DFT results

We ran r²SCAN on a pair made of a missing In atom and P-site S in zincblende InP in F$\bar{4}$3m (charge -2, atom: P with 3 In at 2.52 to 2.53 Å, 2.2 Å from the defect) and found that its Bader charge of P (ground state) is -0.66 e and its change in the Bader charge of P (from the perfect crystal) is 0.16 e.
When a C atom (bonded to 3 H and C; 1.9 Å above the adsorbate-free surface's top heavy atom; one of 2 alike) of intact adsorbed SiH3(NiPr2) on bare β-Si3N4(0001) (coverage 0.67 per nm²) is calculated with r2SCAN ΔSCF on r2SCAN+rVV10 geometries (remark: not checked against measurements; the surface is metastable, as it has a lower form; at best metastable, as a reacted form is lower), the core-level C 1s binding-energy shift (relative to C bonded to 3 H and C in gaseous SiH3(NiPr2)) is 0.68 eV, the initial-state part of the C 1s shift (relative to C bonded to 3 H and C in gaseous SiH3(NiPr2)) is 2.28 eV and the final-state (screening) part of the C 1s shift (relative to C bonded to 3 H and C in gaseous SiH3(NiPr2)) is -1.60 eV.
We ran optB86b-vdW on r2SCAN geometries on Pt-site Sb in cubic PtAl$_2$ in Fm$\bar{3}$m (remark: not checked against measurements) and found that its solution energy (against bulk Sb and bulk Pt) is 2.45 eV.
We ran r²SCAN on an O atom (bonded to 2 In and 2 Ga; 3.61 Å from the defect) at an O vacancy holding one H (charge -1; as H on metal; the missing O was bonded to 1 In, 1 Ga and 1 Zn; nearest metals In at 1.7 Å, Ga at 1.8 Å, Ga at 2.7 Å, Ga at 3.1 Å and In at 3.7 Å) in amorphous In-Ga-Zn oxide (In:Ga:Zn = 3:2:1) (remark: such values missed their lab check; a learned potential made the glass; metals trap two of the electrons, and in HSE06 such forms are almost never as stable as charge +1; includes a lasting rearrangement of the glass; the sign means little, as η is near 1) and found that its quadrupole coupling C_Q of ¹⁷O is 2.36 MHz and its field-gradient asymmetry η is 0.94.
When the band of the Si-O stretch of OH bonded to Si (mixed with the motion of the slab's own bonds; bend of OH bonded to Si; the higher in wavenumber of 2 such; 8 modes per cell) at the reacting site before the step O-MoOCl3* + H → O-MoOCl2* + HCl (earlier: MoOCl4 binds at O-H and loses Cl as HCl) on OH-terminated α-cristobalite SiO$_2$(101) with 4.9 single Si-OH groups per nm² (1.6 nm² cell) is calculated with GGA-PBEsol, the mean length of the stretching bonds is 1.634 Å.
We ran r2SCAN+rVV10 on m-ZrO$_2$ (space group P21/c) with substitutional Y at 6.25% of cation sites and H at 3.12% of anion sites (stress-free, one quasi-random Zr30Y2O62H2 cell) and found that its mean Bader charge of Y is 2.22 e, its mean Bader charge of Zr is 2.68 e, its mean Bader charge of O is -1.35 e and its mean Bader charge of H is -0.64 e.
When one H atom on free-standing monolayer h-BN with a four-atom hole (one N and its three neighbours) (where it lands) is calculated with rev-vdW-DF2 on r2SCAN+rVV10 geometries (remark: bonds of the sheet break open), the net spin moment is 1 μB.
We ran LC-ωPBE-D3(BJ)/SMD//B3LYP-D4 on the aqueous cleavage of the Si-O bond of Si(NH2)2(OH)-OSiH3 (a cluster model of silicon oxynitride) by two HF (3 further explicit waters, etchant at 1 mol/L, its parts already together, associative path) (remark: this method missed its lab check; probably overstates the barrier, as another protonated group would leave first) and found that its Gibbs energy barrier at 25 °C (largest rise from the reactants or any minimum reached first, even off the path) is 84.2 kJ/mol and its log10 of the Eyring rate per bond in s⁻¹ (25 °C, 1 mol/L of preassociated etchant) is -2.0.
We ran r²SCAN on an O atom (bonded to 3 In; 2.97 Å from the defect) at an O vacancy holding one H (charge -1; as H on metal; the missing O was bonded to 2 In and 1 Ga; nearest metals Ga at 1.5 Å, In at 2.0 Å, In at 2.6 Å, In at 3.2 Å and Ga at 3.2 Å) in amorphous In-Ga oxide (In:Ga = 2:1) (remark: such values missed their lab check; a learned potential made the glass; it may ionize in a larger cell; metals trap two of the electrons, and in HSE06 such forms are almost never as stable as charge +1) and found that its quadrupole coupling C_Q of ¹⁷O is 4.64 MHz and its field-gradient asymmetry η is 0.05.
We ran r²SCAN on F dopant at an N lattice site, cation-plane coherent TB on (111), in cubic ZrN in Fm$\bar{3}$m and found that its Bader charge of F (on the site nearest the fault plane) is -0.92 e, its distance from F to its nearest atom (on the site nearest the fault plane) is 2.403 Å, its Bader charge of F (far from the fault) is -0.93 e, its distance from F to its nearest atom (far from the fault) is 2.478 Å and its relaxation volume (far from the fault) is 4.2 Å³.
We ran LAK on r2SCAN geometries on zinc-doped germanium (Fd-3m) with a substitutional dopant concentration of 6.8×10²⁰ cm⁻³ (1.56 at.%) (periodic array of neutral dopants, at the undoped r2SCAN lattice, no spin-orbit coupling, conduction band edge taken at L) (remark: not checked against measurements) and found that its shift on doping of the lowest level into which the valence band edge splits is -0.758 eV, its spectral weight of the lowest level into which the valence band edge splits is 10 %, its shift on doping of the second-lowest level into which the valence band edge splits is 0.220 eV and its spectral weight of the second-lowest level into which the valence band edge splits is 89 %.
We ran r²SCAN on an In atom (bonded to 5 O and 1 H; to 6 O without the defect; 1.91 Å from the defect) at an O vacancy with one H 3.6 Å away (charge -1; as H on metal; the missing O was bonded to 2 In and 1 Zn; the metals nearest to the vacant site are In at 1.6 Å, In at 2.1 Å, In at 2.2 Å, Zn at 2.6 Å and Zn at 3.1 Å) in amorphous multicomponent oxide with In, Ga and Zn cations in a mole ratio of 3:1:1 (remark: such values missed their lab check, which had only other elements; a learned potential made the glass; it may ionize in a larger cell; metals trap two of the electrons, and in HSE06 such forms are almost never as stable as charge +1) and found that its quadrupole coupling C_Q of ¹¹⁵In is 285 MHz and its field-gradient asymmetry η is 0.35.
We ran optB88-vdW//rev-vdW-DF2 on CCOH* → CCO* + H* on Al/Cu-terminated η2-CuAl(001) (axes b < c < a) (remark: the same calculation in rev-vdW-DF2 missed its lab check) and found that its activation barrier from the adsorbed reactant is 0.70 eV.
When a pair made of Si-site P and Si-site B in sinoite (Si$_2$N$_2$O) (in its lowest form at each charge) is calculated with DD-r2SCAN (remark: not checked against measurements), the lowest principal value of the elastic dipole (positive if it expands the crystal) (charge 0) is -12.5 eV, the middle principal value of the elastic dipole (positive if it expands the crystal) (charge 0) is -8.2 eV and the highest principal value of the elastic dipole (positive if it expands the crystal) (charge 0) is 2.2 eV.
We ran optB88-vdW//rev-vdW-DF2 on CH$_3$CH* dissociation into CH$_3$* and CH* on Rh(100) (remark: the same calculation in rev-vdW-DF2 missed its lab check) and found that its activation barrier from the adsorbed reactant is 0.96 eV.
When a Zn atom (bonded to 4 O; 3.58 Å from the defect) at two interstitial H from a split H2 (charge 0; as one H on metal and a hydroxyl; the metals nearest to either H are Zn at 1.7 Å, Zn at 1.7 Å, Zn at 2.3 Å, Ga at 2.4 Å and Ga at 2.6 Å) in low-density amorphous InGaZnO$_4$ (5.53 g/cm³) is calculated with LAK on r2SCAN geometries (remark: such values missed their lab check; a learned potential made the glass), the quadrupole coupling C_Q of ⁶⁷Zn is -28.0 MHz.
We ran ωB97M-V//r2SCAN+rVV10 on the ligand transfer O* + SiF4 → O-SiF3* + F*, which hands F to a top Sn atom (originally bonded to 5 O) on clean rutile SnO$_2$(110) surface (1.29 nm² cell) (remark: not checked against measurements; sensitive to the slab's thickness) and found that its activation barrier (from the adsorbed state) is 0.00 eV, its transition-state energy (relative to the separated reactants) is -1.00 eV, its reverse barrier is 0.94 eV and its overall barrier (largest rise from any state to a later one) is 0.00 eV.
We ran r²SCAN on a Ga atom (bonded to 4 O; 2.40 Å from the defect) at interstitial H (charge -1; as a hydroxyl; nearest metals Zn at 2.3 Å, Zn at 2.3 Å, Ga at 2.4 Å, Zn at 2.4 Å and Zn at 2.6 Å) in amorphous Ga-Zn oxide (Ga:Zn = 1:5) (remark: not checked against measurements; a learned potential made the glass; it may ionize in a larger cell; metals trap two of the electrons, and in HSE06 such forms are almost never as stable as charge +1; without the cell's charged background, about 0.2 eV higher per unit of positive charge; with the core hole its sign may differ) and found that its initial-state Ga 1s binding-energy shift (relative to its element's mean in the defect-free film) is 0.12 eV and its initial-state Ga 1s binding-energy shift (relative to the same atom without the defect) is 0.04 eV.
When an O atom (bonded to 2 In and 2 Zn at 1.96 to 2.47 Å) in amorphous In-Zn oxide (In:Zn = 1:3) (defect-free, quenched sample 7) is calculated with r²SCAN (remark: such values missed their lab check; a learned potential made the glass; the sign means little, as η is near 1), the quadrupole coupling C_Q of ¹⁷O is 1.65 MHz and the field-gradient asymmetry η is 0.94.
We ran r2SCAN+rVV10 on AlN(0001) with three F for every four top Al atoms, after adsorption of 1.0 HF per nm² (1.00 nm² cell) (remark: a rebuilt layer, which a real surface needn't reach; from a provisional projection; the polar slab has an unscreened field) and found that its mean ICOHP of the intact back bonds to F, N before the modification (surface Al bonded to 1 F of the added atoms) is -4.78 eV and its mean ICOHP of the intact back bonds to F, N after the modification (surface Al bonded to 1 F of the added atoms) is -4.51 eV.
We ran PBEsol on r2SCAN geometries on Ti-site Ta in orthorhombic TiSi$_2$ in Cmcm (rich limits set by the pure elements or spontaneous vacancies, ignoring other compounds) (remark: not checked against measurements) and found that its solution energy (Ti-rich, Ta from bulk Ta) is 0.75 eV and its solution energy (Si-rich, Ta from bulk Ta) is -1.27 eV.
We ran r²SCAN on an isolated [0001] nanowire with a diameter of 0.65 nm, made of hexagonal TaSi$_2$ in P6$_2$22 (15 atoms per repeat, as Ta5Si10, 300 K, current along the wire) (remark: not checked against measurements; partly reconstructed from the ideal cut) and found that its ballistic conductance is 2.00 G₀, its ballistic conductance per cross-sectional area is 0.469 ×10¹⁵ S/m², its ratio to the bulk's ballistic conductance per area is 1.41 and its ratio to the bulk's conductivity (at the same constant relaxation time) is 1.01.
When a pair made of interstitial O and Zr-site Hf in monoclinic ZrO$_2$ in P2$_1$/c (charge +1, spin 1/2, about C1 symmetry, nucleus: Zr with 8 O at 2.10 to 2.30 Å, 2.19 Å from the atom with the most spin) is calculated with PBEsol on HSE06 geometries (remark: this charge is never the stable one; the isotropic part is numerically unsure by about 3 MHz; the isotropic part lacks core polarization), the isotropic ⁹¹Zr hyperfine coupling a is 6.90 MHz.
We ran transition-state theory on r2SCAN-D4//PBE0-D3(BJ) on the gas-phase reaction B(OtBu)3 → B(OH)(OtBu)2 + Me2C=CH2 (remark: not checked against measurements) and found that its log10 of the high-pressure rate constant in s⁻¹ (400 °C) is -2.4.
When a surface O atom (bonded to 4 Zn; 0.2 Å below the adsorbate-free surface's top heavy atom; one of 2 alike) beside reacted MoO2Cl2 (split into ClMoO2 (on O and Zn) and Cl (on Zn)) on bare (10$\bar{1}$0) facet of hexagonal wurtzite ZnO (coverage 0.75 per nm²) is calculated with HSE06 ΔSCF on r2SCAN+rVV10 geometries (remark: its lab check passed, but had no case like this; other products may be lower), the core-level O 1s binding energy (from the vacuum level of the adsorbate-free surface, calibrated to one measured line) is 534.87 eV and the core-level O 1s binding-energy shift (relative to the substrate's own line) is -0.50 eV.
We ran r²SCAN on an O vacancy occupied by a single H atom in amorphous In-Al-Zn-O (In:Al:Zn = 3:1:2) (12 sampled sites that can trap electrons, Fermi level at the conduction band minimum) (remark: a learned potential made the glass; not checked against measurements) and found that its share of sites whose stable charge is +1 is 100 %.
We ran ωB97M-V/SMD//B3LYP-D4 with 12 explicit outer waters on the aqueous equilibrium [Sn(H$_2$O)$_5$]²⁺ + C$_{10}$H$_{12}$N$_2$O$_8$⁴⁻ ⇌ [Sn(C$_{10}$H$_{12}$N$_2$O$_8$)]²⁻ + 5 H$_2$O (ligand, in any protonation state: ethylenediaminetetraacetate) (remark: this method missed its lab check; the method's mean absolute error on like measurements is 2.5 log units) and found that its log10 of the binding constant at 25 °C is 29.7 and its standard Gibbs energy of reaction at 25 °C is -169.3 kJ/mol.
We ran harmonic transition-state theory on optB88-vdW//rev-vdW-DF2 on CH$_3$OH* dissociation into CH$_3$* and OH* on I-precovered Mo(321) (6.3 I/nm²) (1.11 nm² cell) (remark: the same calculation in rev-vdW-DF2 missed its lab check on clean surfaces' barriers; a structure isn't fully relaxed; the program warned about an electronic state) and found that its log10 of the forward rate constant in s⁻¹ (200 °C) is 1.0, its log10 of the forward rate constant in s⁻¹ (300 °C) is 3.3, its log10 of the forward rate constant in s⁻¹ (400 °C) is 5.0, its log10 of the backward rate constant in s⁻¹ (300 °C, per site at unit coverages) is -8.2 and its log10 of the reaction probability per collision from the gas (300 °C, if the layer doesn't block it) is -6.8.
When RuH(PF$_3$)$_3$* → RuH(PF$_3$)$_2$* + PF$_3$* on Al/Ru-terminated RuAl(110) is calculated with optB88-vdW//rev-vdW-DF2 (remark: this method puts whole depositions too far uphill), the reaction energy (each species adsorbed separately) is -0.48 eV.
We ran HISS on F-doped amorphous In-Zn-O (one F_O, In:Zn = 2:1) (at an O site originally bonded to In at 2.05 Å, In at 2.11 Å, In at 2.13 Å) (remark: a learned potential made the glass; not checked against measurements; one site in one model; one of its charges may have a lower form; includes a lasting rearrangement of the glass) and found that its transition level below conduction band (+1/-1) is -0.33 eV.
We ran transition-state theory on r2SCAN-D4//PBE0-D3(BJ) on the gas-phase reaction GaMe2(StBu) → GaMe2(SH) + Me2C=CH2 (remark: not checked against measurements) and found that its log10 of the high-pressure rate constant in s⁻¹ (400 °C) is -0.9.
When an N atom (in C6H16NSi; bonded to 2 C and Si) of reacted SiH3(NiPr2) (split into C6H16FNSi (with F from the slab, with no bond to the surface) and H (on Si)) on Si(100)-(2×1), with one F on each dimer atom (coverage 0.85 per nm²) is calculated with PBEsol ΔSCF on r2SCAN+rVV10 geometries (remark: not checked against measurements; other products may be lower), the core-level N 1s binding-energy shift (relative to N bonded to 2 C and Si in gaseous SiH3(NiPr2)) is 0.10 eV.